Computed values

We ran GGA-PBEsol on TaGe2 [Fddd] and found that its E_f is -0.10 eV per atom.

We ran GGA-PBEsol on the lanthanum palladium germanide La3Pd2Ge2 [Immm] and found that its E_f is -0.84 eV per atom.

We ran PET-OMAD-S (machine-learned potential) on the copper silver gallium selenide CuAgGa2Se4 [P1] and found that its E_f is -0.38 eV per atom.

When AlW7 intermetallic [P4/mmm] is calculated with PET-OMat-S (machine-learned potential), the E_f is 0.06 eV per atom.

We ran HSE on AgCO3 [R-3c] (remark: doubtful: it includes the strain energy of another functional's geometry) and found that its E_f is -0.74 eV per atom.

When the magnesium iron nickel oxide Mg5FeNi2O8 [P4/mmm] is calculated with r²SCAN (remark: not the ground state), the E_f is -2.28 eV per atom.

When Fe5CoSi2 [P-4m2] is calculated with SOGGA11, the E_f is -0.25 eV per atom.

We ran r²SCAN on ordered SnS0.25Se0.25Te0.5 [C2/m] and found that its E_f is -0.32 eV per atom.

When Ga6SeTe8 [P3m1] is calculated with SevenNet-l3i5 (machine-learned potential) (remark: doubtful: it includes the strain energy of another functional's geometry), the E_f is -0.20 eV per atom.

We ran r²SCAN+D3(BJ) on Mg2AgGaTe3Se [Cm] (remark: doubtful: it includes the strain energy of another functional's geometry) and found that its E_f is -0.73 eV per atom.

When CsHSe [P21/m] is calculated with vdW-DF2, the E_f is -0.77 eV per atom. Experimentally, CsHSe (Pm-3m) has a formation enthalpy of -36.7 kcal/mol (298 K).

We ran GGA-PBEsol on CsAsH [C2/m] and found that its E_f is -0.31 eV per atom.

We ran MACE-MPA-0 (machine-learned potential) on YZr2Au4Zn intermetallic [R-3m] and found that its E_f is -0.53 eV per atom.

When ScInTe3 [Cmc21] is calculated with rev-vdW-DF2, the E_f is -0.73 eV per atom.

When SnGa4Sb2Te [Fmm2] is calculated with HSE, the E_f is -0.21 eV per atom.

We ran r²SCAN-L on CdHgZn3O5 [R3m] (remark: doubtful: it includes the strain energy of another functional's geometry) and found that its E_f is -1.18 eV per atom.

When HfNi7 intermetallic [P-6m2] is calculated with PET-OMat-S (machine-learned potential), the E_f is -0.19 eV per atom.

When Mg7Ga intermetallic [P-6m2] is calculated with GGA-PBEsol, the E_f is -0.03 eV per atom.

When SnPb3Se3Te [Amm2] is calculated with N12, the E_f is -0.40 eV per atom.

We ran WC on the indium gallium aluminum antimonide InGaAlSb3 [P3m1] (remark: doubtful: it includes the strain energy of another functional's geometry) and found that its E_f is -0.10 eV per atom.

When tin ditelluride (SnTe2) [I4/mcm] is calculated with HSE, the E_f is -0.11 eV per atom.

We ran vdW-DF3-opt1 on Ti2Nb3Ru5 intermetallic [P4/mmm] and found that its E_f is -0.43 eV per atom.

We ran MACE-MPA-0 (machine-learned potential) on LiCuIn2Se4 [I-42m] and found that its E_f is -0.66 eV per atom.

When BeRb4AsP [Cm] is calculated with r²SCAN+D3(BJ)-ATM (remark: doubtful: it includes the strain energy of another functional's geometry), the E_f is -0.51 eV per atom.

We ran PET-MAD-S 1.6+D3(BJ) (machine-learned potential) on YBaSe2H [P4/mmm] and found that its E_f is -1.87 eV per atom.

When C7H5Br2NO2 [P-1] is calculated with LDA (remark: doubtful: it includes the strain energy of another functional's geometry), the E_f is -0.27 eV per atom.

When LaMg2Si2 [P-3m1] is calculated with SevenNet-0 (machine-learned potential), the E_f is -0.33 eV per atom.

We ran GGA-PBEsol on ordered Hf0.5Ti1.5N [P4mm] and found that its E_f is -1.32 eV per atom.

We ran r²SCAN on BaBi2 intermetallic [P21/m] and found that its E_f is -0.80 eV per atom.

When the tin lead telluride Sn3PbTe4 [Pm-3m] is calculated with optB88-vdW (remark: doubtful: it includes the strain energy of another functional's geometry), the E_f is -0.34 eV per atom.

We ran TM on MnCo2Pt9 intermetallic [P4/mmm] (remark: doubtful: it includes the strain energy of another functional's geometry) and found that its E_f is -0.18 eV per atom.

We ran GGA-PBEsol on the barium aluminum selenide Ba3Al2Se6 [I4/mmm] and found that its E_f is -1.49 eV per atom.